Compound	System	Functional	Remark	Result
SiH2I2* dissociation into SiHI2* and H* on Si-terminated NbSi2(10-12) with 6.5 preadsorbed Br atoms per nm²	1.53 nm² cell	rev-vdW-DF2	this method missed its lab check on clean surfaces' barriers; the surface itself rearranges; the layer rearranges into a higher form than its reference, and a lower one may exist; the barrier may be far too high, as the top wasn't joined to the reactant; no saddle, as the path falls straight to the products	ΔE_max of the proposed path vs. adsorbed reactant 1.17 eV; highest energy on the proposed pathway, referenced to products adsorbed on separate slabs 0.97 eV; maximum energy along the proposed reaction path, relative to the gas-phase reactant 0.71 eV
BHI2* → BHI* + I* on Mo(110)	-	rev-vdW-DF2	this method missed its lab check; no saddle, as the path falls straight to the products; further bonds break past the saddle	ΔE_max of the proposed path vs. adsorbed reactant 0.04 eV; maximum energy along the proposed reaction path, relative to the gas-phase reactant -1.36 eV
the reaction Ni(PF3)4* → Ni(PF3)3* + PF3* on Al/Ni-terminated NiAl(110) precovered with 4.9 C2H5 per nm²	1.64 nm² cell	rev-vdW-DF2	this method missed its lab check on clean surfaces' barriers; no saddle was found on the path	ΔE_max of the proposed path vs. adsorbed reactant 1.44 eV; maximum energy along the proposed reaction path, relative to the gas-phase reactant 0.96 eV; ΔE_max of the proposed path (covered − clean surface, gas-phase reference) 0.12 eV